Computed values

DFT-LDA predicts that Pb substituting for Ag in Ag4SSe (P4mm) (1 in 16) (remark: doubtful: the moment doesn't fit the electron count, so bands are partly filled on this k-mesh) has a calculated energy gap between occupied and unoccupied states of 0.000 eV. HSE06 hybrid DFT gives a neutral arsenic vacancy (site 4 of 4) in AlIn5As4Sb2 (P1) (24-atom cell) a calculated energy gap between occupied and unoccupied states of 0.000 eV. r2SCAN meta-GGA predicts that iron incorporated on the germanium sublattice in chalcopyrite CdGeAs2 (1 in 8) has a calculated energy gap between occupied and unoccupied states of 0.000 eV. HSE06 hybrid DFT gives bismuth incorporated on the tellurium sublattice (next to 2 Hf and 1 Zr) in a sheet of ZrHfS2Te2 (25% Bi) a calculated energy gap between occupied and unoccupied states of 0.000 eV. r2SCAN meta-GGA predicts that nitrogen incorporated on the oxygen sublattice (next to 3 Mg and 1 Ti) in inverse spinel TiMg2O4 (Imma) (1 in 16) has a calculated energy gap between occupied and unoccupied states of 0.903 eV. r2SCAN+D3(BJ) gives a neutral sulfur vacancy in TiHf2SSe5 (P3m1) (36-atom cell) a calculated energy gap between occupied and unoccupied states of 0.000 eV. MS0 gives a neutral gallium vacancy (site 2 of 3) in Ga2InAs3 (Pmm2) (24-atom cell) a calculated energy gap between occupied and unoccupied states of 0.000 eV. GW (G0W0@r2SCAN) predicts that vanadium incorporated on the sulfur sublattice in SO3 (P21/c) (1 in 8) has a calculated energy gap between occupied and unoccupied states of 3.312 eV. r2SCAN+rVV10 predicts that vanadium incorporated on the tungsten sublattice (next to 6 S) in MoWS2Se2 (P-6m2) (1 in 6) has a calculated energy gap between occupied and unoccupied states of 0.000 eV. r2SCAN meta-GGA gives nitrogen incorporated on the oxygen sublattice (2-fold site) in SbTaO4 (Pnna) (6.25% N) a calculated energy gap between occupied and unoccupied states of 0.886 eV. HSE06 hybrid DFT predicts that titanium incorporated on the calcium sublattice (11-fold site) in Ca3SiO (Imma) (1 in 18) (remark: doubtful: the moment doesn't fit the electron count, so bands are partly filled on this k-mesh) has a calculated energy gap between occupied and unoccupied states of 0.000 eV, a total magnetization of the cell of 1.75 μB and a max. atomic spin moment ms of 1.375 μB. HSE06 hybrid DFT gives mercury incorporated on the copper sublattice in 2H beta-CuCNS (1 in 8) a calculated energy gap between occupied and unoccupied states of 0.000 eV. HSE06+D3(BJ) predicts that iodine incorporated on the sulfur sublattice (site 2 of 3) in Re2S3Te (P-1) (1 in 18) has a calculated energy gap between occupied and unoccupied states of 0.795 eV, a total magnetization of the cell of 1 μB and a max. atomic spin moment ms of 0.539 μB. r2SCAN+rVV10 predicts that a neutral indium vacancy (site 4 of 4) in In6NP4As (R3) (24-atom cell) has a calculated energy gap between occupied and unoccupied states of 0.000 eV. r2SCAN meta-GGA predicts that MoVTe4 (P-3m1) has a calculated energy gap between occupied and unoccupied states of 0.091 eV. r2SCAN meta-GGA gives a neutral P vacancy (site 2 of 2) in In6P2As3Sb (P1) (24-atom cell) a calculated energy gap between occupied and unoccupied states of 0.000 eV. HSE06 hybrid DFT predicts that Al12GeP7As2Sb2 (P1) (close pair) has a calculated energy gap between occupied and unoccupied states of 0.585 eV. DFT-LDA gives Si substituting for Ge in chalcopyrite ZnGeAs2 (I-42d) (1 in 10) a calculated energy gap between occupied and unoccupied states of 0.138 eV. r2SCAN meta-GGA predicts that phosphorus incorporated on the oxygen sublattice (4-fold site) in SnSrO3 (Imma) (16.7% P) has a calculated energy gap between occupied and unoccupied states of 0.000 eV. DFT (PBEsol) predicts that lead incorporated on the indium sublattice (site 3 of 4) in Al3In4As2Sb5 (Cm) (1 in 12) has a calculated energy gap between occupied and unoccupied states of 0.000 eV. DFT (PBEsol) gives a neutral chromium vacancy (4-fold site) in AgCr3O8 (P-1) (36-atom cell) a calculated energy gap between occupied and unoccupied states of 0.089 eV. optPBE-vdW gives Te substituting for In in wurtzite InSb (P63mc) (25% Te) a calculated energy gap between occupied and unoccupied states of 0.000 eV. HSE06+SOC gives erbium incorporated on the magnesium sublattice in MgCN2 (R-3m) (1 in 16) a calculated energy gap between occupied and unoccupied states of 0.739 eV. HSE06 hybrid DFT predicts that copper incorporated on the mercury sublattice in HgSe (P42/mnm) (1 in 16) has a calculated energy gap between occupied and unoccupied states of 0.000 eV.